* a-InGaZnO4 (low density, 4.75 g/cc), O atom (bonded to 2 In, 1 Ga and 1 Zn; 2.79 Å from the defect) at an O vacancy holding one H (charge +1; as H on metal; the missing O was bonded to 2 In, 1 Ga and 1 Zn; nearest metals Ga at 2.0 Å, In at 2.0 Å, In at 2.5 Å, Zn at 2.8 Å and Zn at 3.5 Å): LAK on r2SCAN geometries (remark: such values missed their lab check; a learned potential made the glass; the sign means little, as η is near 1) ¹⁷O quadrupolar coupling constant C_Q 3.22 MHz